Q: What does DFT (r2SCAN) give for SnAl3Au4 (Pmm2)?
A: The average volume per atom is 18.2 A^3/atom.

Q: What does DFT (r2SCAN) give for Zn3PtLa4 (P4/mmm)?
A: The small-sphere absorption in water over the 400–700 nm range is 22 μm²/μm³ and the small-sphere absorption in water over the 700–1350 nm range is 5.6 μm²/μm³.

Q: What does DFT (r2SCAN) give for LaPtP (P63/mmc)?
A: The 3p orbital population per P atom (occupied states) is 3.7 and the occupied P 3p band centre relative to EF is -3.78 eV.

Q: What does r2SCAN + SOC give for Th2BeBaN4 (Cmcm)?
A: The valence-band spin splitting is 0.00 meV, the valence-band spin-splitting strength αv is 0.00 eV Å, the spin splitting ΔCB is 0.00 meV and the linear spin-splitting coefficient of the conduction band is 0.00 eV Å.

Q: What does r2SCAN+U give for Cu2Mg3P3O12 (C2/c)?
A: The mean Bader basin volume V_Bader of Cu is 13.9 Å³, the mean Bader basin volume V_Bader of Mg is 4.7 Å³, the mean Bader basin volume V_Bader of P is 2.7 Å³ and the mean Bader basin volume V_Bader of O is 13.9 Å³.

Q: What does hybrid DFT (HSE06) give for C10H11NO3S (P-1)?
A: The calculated band-gap energy is 4.50 eV.

Q: What does DFT (r2SCAN) give for Pt5S4 (P21/c)?
A: The average volume per atom is 16.9 A^3/atom.

Task: estimate the r2SCAN+rVV10 result for PbRa4S5 (I4).
Answer: energy above the ground-state hull 10 meV/atom, cohesive energy 4.47 eV per atom, ρ 6.20 g cm⁻³ and formation enthalpy with spin-orbit coupling -1.933 eV per atom

Q: What does DFT (r2SCAN) give for Mg5Pd6Zn (Immm)?
A: The unscreened intraband plasma energy is 6.94 eV, the minimum unscreened plasma energy over polarizations is 6.44 eV, the lowest plasmon excitation energy is 12.56 eV, the plasmonic FOM (−Re ε/Im ε) at 633 nm is 1.1, the solar absorptance αs (opaque) is 25 % and the daylight transmission at 10 nm thickness is 43 %.

Q: What does DFT (r2SCAN) give for ThB12H12 (Cc)?
A: The average electron effective mass is 4.50 m_0.

Task: estimate the DFT (r2SCAN) result for Sr3Pt4In2 (C2/m).
Answer: electric field gradient Vzz at In 19.0 ×10²¹ V/m², asymmetry parameter of the electric field gradient at In 0.23, absolute value of eQV_zz/h at the indium nucleus 356 MHz and highest nuclear quadrupole resonance frequency of indium 59.0 MHz

Q: What does r2SCAN+U give for CrP3O9 (Cc)?
A: The depth of the other spin channel's band edge below the valence band maximum is 0.97 eV and the E_CBM(opposite spin) − E_CBM is 0.85 eV.

Q: What does DFT (r2SCAN) give for Mg4InSn (P4/mmm)?
A: The real part of the dielectric function at 633 nm is 24 and the imaginary dielectric function ε2(633 nm) is 5.9.

Task: estimate the DFT (r2SCAN) result for Zr2O9As2 (Cmce).
Answer: single-crystal elastic constant C11 230 GPa, single-crystal elastic constant C12 56.0 GPa, single-crystal elastic constant C13 62.4 GPa, single-crystal elastic constant C22 264 GPa, single-crystal elastic constant C23 141 GPa and single-crystal elastic constant C33 259 GPa

Task: estimate the DFT (r2SCAN) result for Pt4Sc3Ge4 (Immm).
Answer: bulk elastic modulus 157 GPa

Q: What does DFT (r2SCAN) give for Ir2Ba2Ge2B (C2/m)?
A: The 4p orbital population per Ge atom (occupied states) is 3.2, the occupied Ge 4p band centre relative to EF is -2.94 eV, the 2p orbital population per B atom (occupied states) is 2.5 and the occupied B 2p band centre relative to EF is -3.44 eV.